compound & symmetry & case & method & remark & ionization energy [eV] \\
\hline
Ru$_{3}$ErBa$_{4}$O$_{12}$ (11$\bar{1}$) & No. 8 & outermost layer BaO, subsurface BaO$_{3}$, from the bulk band edges & r²SCAN & 4f levels left out & 3.46 \\